PET-OMat-S (machine-learned potential) predicts that CoGePd (space group P4/nmm) has a lowest optical-branch frequency at the BZ center (negative for an imaginary mode) of 94.38 cm⁻¹.
GFN1-xTB (tight binding) gives MoS₄W (space group P-6m2) (+2.25% biaxial strain in (0001), no Poisson relaxation) (remark: doubtful: it relaxed to a cell whose proportions differ from the given one's by over 8%) a lowest optical-branch frequency at the BZ center (negative for an imaginary mode) of 20.37 cm⁻¹.
PET-OMAD-S (machine-learned potential) gives HfN₆Nb₄Ta (space group Pm) a lowest optical-branch frequency at the BZ center (negative for an imaginary mode) of 131.4 cm⁻¹.
PW91 gives Li₃Y (space group Fm-3m) a lowest optical-branch frequency at the BZ center (negative for an imaginary mode) of 215.7 cm⁻¹.
DFT (PBEsol) predicts that AlNTi₃ (space group Pm-3m) (+3% axial strain along [110] at fixed cross-section) has a lowest optical-branch frequency at the BZ center (negative for an imaginary mode) of 171.8 cm⁻¹.
DFT-LDA gives Si₃Sn (space group P-4m2) (in the unit cell of GeSi₃) a lowest optical-branch frequency at the BZ center (negative for an imaginary mode) of 60.84 cm⁻¹.
DFT (PBE) gives GeSe₂ (space group I-42d) a lowest optical-branch frequency at the BZ center (negative for an imaginary mode) of 47.39 cm⁻¹.
DFT (PBE) predicts that Al₅GaP₆ (space group P3m1) has a lowest optical-branch frequency at the BZ center (negative for an imaginary mode) of 60.65 cm⁻¹, a relative permittivity ε_r (electronic contribution, averaged over directions) of 8.530, a n_avg (long-wavelength limit, mean over directions) of 2.921 and a double refraction (n_e − n_o) of -0.012.
PET-OMAD-S (machine-learned potential) gives C₂SiZr (space group P6₃mc) a lowest optical-branch frequency at the BZ center (negative for an imaginary mode) of 55.53 cm⁻¹.
PET-OMat-S (machine-learned potential) predicts that TiSiO4 (space group Cmmm) has a lowest optical-branch frequency at the BZ center (negative for an imaginary mode) of 86.89 cm⁻¹.
DFT (PBEsol) gives cristobalite-type AsBO₄ (space group I-4) (ε_biax = +0.75% in the (110) plane) a lowest optical-branch frequency at the BZ center (negative for an imaginary mode) of 197.7 cm⁻¹, a relative permittivity ε_r (electronic contribution, averaged over directions) of 3.082 and a n_avg (long-wavelength limit, mean over directions) of 1.755. As measured, unstrained AsBO4 (tetragonal, I-4) has a refractive index of 1.68 (at 589 nm).
PET-OMat-S (machine-learned potential) gives C₅HfW₄ (space group R-3m) a lowest optical-branch frequency at the BZ center (negative for an imaginary mode) of 62.49 cm⁻¹.
PET-OMat-S (machine-learned potential) gives HgTe₂Zn (space group R3m) a lowest optical-branch frequency at the BZ center (negative for an imaginary mode) of 27.88 cm⁻¹.
optB88-vdW predicts that 1T-NbTe₂ (space group P-3m1) has a lowest optical-branch frequency at the BZ center (negative for an imaginary mode) of 103.8 cm⁻¹.
PET-OMAD-S (machine-learned potential) gives half-Heusler AuMgSn a lowest optical-branch frequency at the BZ center (negative for an imaginary mode) of 132.2 cm⁻¹.
DFT (PBEsol) predicts that NTa (space group P6₃mc) has a lowest optical-branch frequency at the BZ center (negative for an imaginary mode) of 79.90 cm⁻¹.
PET-OMAD-S (machine-learned potential) predicts that Zr3Si3N8 (space group R3) has a lowest optical-branch frequency at the BZ center (negative for an imaginary mode) of 114.6 cm⁻¹.
DFT (PBE) gives hexagonal NiSe (space group P6₃/mmc) a lowest optical-branch frequency at the BZ center (negative for an imaginary mode) of 90.25 cm⁻¹.
PET-OMat-S (machine-learned potential) predicts that WZ InP has a lowest optical-branch frequency at the BZ center (negative for an imaginary mode) of 52.35 cm⁻¹.
DFT (PBEsol) predicts that a sheet of WSeTe (+2.25% uniaxial strain along a shortest lattice vector, other dimensions held) has a lowest optical-branch frequency at the BZ center (negative for an imaginary mode) of 138.7 cm⁻¹.
DFT (PBE) gives a nanosheet of MoSeTe (in-plane uniaxial ε = +1.5%, ⊥ shortest lattice translation, other dimensions kept constant) a lowest optical-branch frequency at the BZ center (negative for an imaginary mode) of 132.2 cm⁻¹.
PET-MAD-S 1.6 (machine-learned potential) gives SbBP2 (space group P3m1) a lowest optical-branch frequency at the BZ center (negative for an imaginary mode) of 144.6 cm⁻¹.
MACE-MPA-0 (machine-learned potential) predicts that rock-salt NZr (ε_biax = +3% in the (001) plane) has a lowest optical-branch frequency at the BZ center (negative for an imaginary mode) of 355.0 cm⁻¹.
RPBE gives zinc-blende CuCl (space group F-43m) (+1% uniaxial strain along [001]) a lowest optical-branch frequency at the BZ center (negative for an imaginary mode) of 100.9 cm⁻¹.
DFT (PBEsol) gives AgLuS₂ (space group I4₁/amd) a lowest optical-branch frequency at the BZ center (negative for an imaginary mode) of -42.58 cm⁻¹.
MACE-MPA-0 (machine-learned potential) gives As₄GaIn₃ (space group R3m) (ε_biax = -0.8% in the (0001) plane) a lowest optical-branch frequency at the BZ center (negative for an imaginary mode) of 35.61 cm⁻¹.
DFT (PBEsol) predicts that CuPt-ordered Ga2PAs (space group R3m) (+2% biaxial strain in the (0001) plane, other dimensions held) has a lowest optical-branch frequency at the BZ center (negative for an imaginary mode) of 69.23 cm⁻¹.
DFT-LDA predicts that wurtzite AlAs (space group P63mc) (+1.5% uniaxial strain along [1-100]) has a lowest optical-branch frequency at the BZ center (negative for an imaginary mode) of 67.70 cm⁻¹, a relative permittivity ε_r (electronic contribution, averaged over directions) of 9.515 and a n_avg (long-wavelength limit, mean over directions) of 3.085. In the lab, unstrained AlAs (F-43m) shows a refractive index of 2.95 (at 850 nm). In the lab, unstrained AlAs (zincblende, F-43m) shows an electronic permittivity of 8.16.
vdW-DF-cx gives NbVSi2 (space group Immm) a lowest optical-branch frequency at the BZ center (negative for an imaginary mode) of -49.20 cm⁻¹.
PET-MAD-S 1.6+D3(BJ) (machine-learned potential) gives AlAsBN (space group P-6m2) a lowest optical-branch frequency at the BZ center (negative for an imaginary mode) of 35.96 cm⁻¹.
DFT (PBEsol) predicts that Al₂GaP₃ (space group I-4m2) (ε_biax = -2% in the (100) plane) has a lowest optical-branch frequency at the BZ center (negative for an imaginary mode) of 103.6 cm⁻¹, a relative permittivity ε_r (electronic contribution, averaged over directions) of 9.013 and a n_avg (long-wavelength limit, mean over directions) of 3.002.
DFT (PBE) predicts that ZnGeN2 (space group R3m) (on the lattice of ZnSiN2) has a lowest optical-branch frequency at the BZ center (negative for an imaginary mode) of 107.3 cm⁻¹.